Calculated properties

ordered Hf0.5Zr0.5O2 (space group Pc, no. 7), (C_O + C_O) complex, polar o-phase, alternating Hf/Zr (001) layers, q = +2, 3-coordinate O site, defect point group C1; r2SCAN; d(C–C) at the defect 1.250 Å; net spin magnetic moment 0 μ_B
4H-carborundum, (Mg_Si + C_i) complex, polytype 4H, total charge Q = -2, local symmetry Cs; RPBE at r2SCAN's lattice; d(C–C) at the defect 1.342 Å
monoclinic HfO2 (space group P21/c), C on O's site next to C on O's site, charge -2, at a 4-fold site of O and a 3-fold site of O, C1 symmetry; PBEsol at r2SCAN's lattice; d(C–C) at the defect 1.539 Å
disilicon dinitride oxide (Si2N2O) (space group Cmc21, no. 36), (C_N + C_N) complex, C1-symmetric defect with net charge +2; HSE06 at r2SCAN's lattice (remark: the structure may be metastable in r2SCAN); d(C–C) at the defect 1.411 Å